With r2SCAN+rVV10, we obtain for melt-quenched amorphous titanium lanthanum silicon oxide (Ti0.5La0.26Si0.24O1.87) (remark: a learned potential made the glass) a density ρ of 4.30 g/cc.
With r2SCAN+rVV10, we obtain for melt-quenched amorphous Si37.2Mg5.6O11.4N45.7 (remark: a learned potential made the glass) a density ρ of 2.918 g/cc, a tensile modulus of 209.875 GPa, an average cation coordination number of 4.105, a mean nearest-neighbour bond distance of 1.792 Å and a formation energy per atom of -1.424 eV per atom.
With r2SCAN+rVV10, we obtain for melt-quenched amorphous tin silicon tungsten oxide (Sn0.57Si0.29W0.14O2.14) (remark: a learned potential made the glass) a density ρ of 5.11 g/cc.
Calculations on melt-quenched amorphous Co-B-Si (33 at.% B and 10 at.% Si, balance Co) with r2SCAN (remark: a learned potential made the glass) yield a density ρ of 7.378 g/cc, an average coordination number Z of 11.38, a mean nearest-neighbour bond distance of 2.319 Å and a formation energy per atom of -0.089 eV per atom.
Calculations on melt-quenched amorphous silicon boron oxide (Si0.53B0.47O1.765) with r2SCAN+rVV10 (remark: a learned potential made the glass) yield a density ρ of 2.016 g/cc, a tensile modulus of 36.294 GPa, an average cation coordination number of 3.523, a mean nearest-neighbour bond distance of 1.518 Å and a formation energy per atom of -2.775 eV per atom.
With r2SCAN+rVV10, we obtain for melt-quenched amorphous hafnium zirconium tantalum aluminum oxide (Hf0.48Zr0.31Ta0.11Al0.1O2.005) (remark: a learned potential made the glass) a density ρ of 7.538 g/cc, a tensile modulus of 130.450 GPa, an average cation coordination number of 6.160, a mean nearest-neighbour bond distance of 2.078 Å and a formation energy per atom of -3.567 eV per atom.
Calculations on melt-quenched amorphous magnesium aluminum hafnium oxide (Mg0.36Al0.35Hf0.29O1.465) with r2SCAN+rVV10 (remark: a learned potential made the glass) yield a density ρ of 5.46 g/cc.
Calculations on melt-quenched amorphous zinc tin gallium oxide (Zn0.53Sn0.38Ga0.09O1.425) with r2SCAN+rVV10 (remark: a learned potential made the glass) yield a density ρ of 6.07 g/cc.
With r2SCAN+rVV10, we obtain for melt-quenched amorphous ITZO (In:Zn:Sn = 39:36:25) (remark: a learned potential made the glass) a density ρ of 6.46 g/cc.
Calculations on amorphous Al50Si24Zr20Y6 oxynitride with 31% N with r2SCAN+rVV10 (remark: a learned potential made the glass) yield a density ρ of 3.759 g/cc, a tensile modulus of 150.928 GPa, an average cation coordination number of 4.797, a mean nearest-neighbour bond distance of 1.937 Å and a formation energy per atom of -2.636 eV per atom.
With r2SCAN, we obtain for a-Zr-Ni (46 at.% Ni, balance Zr) (remark: a learned potential made the glass) a density ρ of 7.424 g/cc, an average coordination number Z of 12.197, a mean nearest-neighbour bond distance of 2.903 Å and a formation energy per atom of -0.285 eV per atom.
Calculations on melt-quenched amorphous IGZO (Zn:In:Ga = 43:33:24) with r2SCAN+rVV10 (remark: a learned potential made the glass) yield a density ρ of 6.01 g/cc.
Calculations on amorphous Sn66Hf18In16 oxide with r2SCAN+rVV10 (remark: a learned potential made the glass) yield a density ρ of 7.185 g/cc, a tensile modulus of 128.612 GPa, an average cation coordination number of 6.067, a mean nearest-neighbour bond distance of 2.095 Å and a formation energy per atom of -2.107 eV per atom.
With r2SCAN+rVV10, we obtain for melt-quenched amorphous Se-S-In (27 at.% S and 6 at.% In, balance Se) (remark: a learned potential made the glass) a density ρ of 3.83 g/cc.
With r2SCAN, we obtain for a-Mo-Ta-Au (21 at.% Ta and 13 at.% Au, balance Mo) (remark: a learned potential made the glass) a density ρ of 12.531 g/cc, an average coordination number Z of 12.687, a mean nearest-neighbour bond distance of 2.905 Å and a formation energy per atom of 0.254 eV per atom.
With r2SCAN+rVV10, we obtain for melt-quenched amorphous zinc tin hafnium oxide (Zn0.72Sn0.18Hf0.1O1.28) (remark: a learned potential made the glass) a density ρ of 6.350 g/cc, a tensile modulus of 106.048 GPa, an average cation coordination number of 4.762, a mean nearest-neighbour bond distance of 2.020 Å and a formation energy per atom of -1.882 eV per atom.
Calculations on melt-quenched amorphous zinc germanium indium oxide (Zn0.56Ge0.24In0.2O1.34) with r2SCAN+rVV10 (remark: a learned potential made the glass) yield a density ρ of 5.52 g/cc.
With r2SCAN+rVV10, we obtain for melt-quenched amorphous tin gallium tungsten oxide (Sn0.63Ga0.27W0.1O1.965) (remark: a learned potential made the glass) a density ρ of 6.30 g/cc.
Calculations on amorphous La–Sc–Al–Hf–O–N (17 at.% La, 11.7 at.% Sc, 6.5 at.% Al, 5.2 at.% Hf, 52.5 at.% O and 7.2 at.% N) with r2SCAN+rVV10 (remark: a learned potential made the glass) yield a density ρ of 5.658 g/cc, a tensile modulus of 104.451 GPa, an average cation coordination number of 5.762, a mean nearest-neighbour bond distance of 2.260 Å and a formation energy per atom of -3.397 eV per atom.
With r2SCAN+rVV10, we obtain for melt-quenched amorphous Te-Se-Ge-Sb (24 at.% Se, 22 at.% Ge and 5 at.% Sb, balance Te) (remark: a learned potential made the glass) a density ρ of 5.11 g/cc.
Calculations on melt-quenched amorphous Se-Ge-As-Sb (26 at.% Ge, 19 at.% As and 14 at.% Sb, balance Se) with r2SCAN+rVV10 (remark: a learned potential made the glass) yield a density ρ of 4.878 g/cc, a tensile modulus of 26.732 GPa, an average coordination number Z of 2.890, a mean nearest-neighbour bond distance of 2.504 Å and a formation energy per atom of -0.078 eV per atom.
Calculations on amorphous Hf61Ta17Zr17Pb5 oxide with r2SCAN+rVV10 (remark: a learned potential made the glass) yield a density ρ of 8.45 g/cc.
With r2SCAN, we obtain for a-Fe-Ni-B (19 at.% Ni and 16 at.% B, balance Fe) (remark: a learned potential made the glass) a density ρ of 7.64 g/cc.
With r2SCAN+rVV10, we obtain for melt-quenched amorphous IGZO (Zn:Ga:In = 54:23:23) (remark: a learned potential made the glass) a density ρ of 5.74 g/cc.
With r2SCAN+rVV10, we obtain for melt-quenched amorphous Te-As-Ge-Se (27 at.% As, 19 at.% Ge and 14 at.% Se, balance Te) (remark: a learned potential made the glass) a density ρ of 5.02 g/cc.
With r2SCAN, we obtain for a-Cu-Y (38 at.% Y, balance Cu) (remark: a learned potential made the glass) a density ρ of 6.38 g/cc.
With r2SCAN+rVV10, we obtain for amorphous Al44Ti33Si17La6 oxide (remark: a learned potential made the glass) a density ρ of 3.53 g/cc.
Calculations on amorphous Hf72Sr28 oxynitride with 18% N with r2SCAN+rVV10 (remark: a learned potential made the glass) yield a density ρ of 8.03 g/cc.
Calculations on melt-quenched amorphous S-Ge-Si-Se (31 at.% Ge, 20 at.% Si and 8.8 at.% Se, balance S) with a learned potential yield a density ρ of 2.794 g/cc, a total atomic number density of 35.076 atoms/nm³ and a MCN of 2.989.
With r2SCAN+rVV10, we obtain for amorphous Ge16Sb13Se71 (remark: a learned potential made the glass) a density ρ of 4.53 g/cc.
With r2SCAN+rVV10, we obtain for melt-quenched amorphous Se-Ge (19 at.% Ge, balance Se) (remark: a learned potential made the glass) a density ρ of 4.173 g/cc, a tensile modulus of 12.316 GPa, an average coordination number Z of 2.380, a mean nearest-neighbour bond distance of 2.375 Å and a formation energy per atom of -0.086 eV per atom.
Calculations on amorphous Si70Al30 oxynitride with 35% N with r2SCAN+rVV10 (remark: a learned potential made the glass) yield a density ρ of 2.82 g/cc.